At the r²SCAN level, intermetallic Co2NbGa (#194) shows an electronic DOS at the Fermi energy of 0.27 per eV per atom. According to r²SCAN, intermetallic HfZr2 (#62) has an electronic DOS at the Fermi energy of 0.71 per eV per atom. According to r²SCAN, yttrium nickel iridium arsenide (Y2Ni4IrAs3) (#115) has an electronic DOS at the Fermi energy of 0.77 per eV per atom. According to r²SCAN, intermetallic CaAg3Zn (#107) has an electronic DOS at the Fermi energy of 0.39 per eV per atom. At the r²SCAN level, Sc5Cu2Te (I4/mcm) shows an electronic DOS at the Fermi energy of 0.42 per eV per atom. According to r²SCAN, Cr2FeCo9 (P4/mmm) has an electronic DOS at the Fermi energy of 0.84 per eV per atom. According to r2SCAN+rVV10, gold indium telluride (Au2InTe3) (#9) has an electronic DOS at the Fermi energy of 0.38 per eV per atom. At the r²SCAN level, calcium zinc gallium silicide (Ca2Zn3Ga4Si) (#115) shows an electronic DOS at the Fermi energy of 0.20 per eV per atom. According to r²SCAN, intermetallic Au4InSn3 (#13) has an electronic DOS at the Fermi energy of 0.41 per eV per atom. At the r²SCAN level, tungsten ruthenium boride (W2Ru6B) (#225) shows an electronic DOS at the Fermi energy of 0.38 per eV per atom. According to r²SCAN, intermetallic YZr3Zn4 (#166) has an electronic DOS at the Fermi energy of 0.63 per eV per atom. At the r2SCAN+rVV10 level, SrScSb (P4/nmm) shows an electronic DOS at the Fermi energy of 0.62 per eV per atom. According to r²SCAN, calcium rhodium platinum antimonide (Ca2Rh4PtSb3) (#115) has an electronic DOS at the Fermi energy of 0.76 per eV per atom. At the r²SCAN level, intermetallic La3Pd (#63) shows an electronic DOS at the Fermi energy of 1.24 per eV per atom. At the r²SCAN level, intermetallic Ba3Sr6In (#11) shows an electronic DOS at the Fermi energy of 0.58 per eV per atom. According to r²SCAN, Sc4CBiSb (#63) has an electronic DOS at the Fermi energy of 0.72 per eV per atom.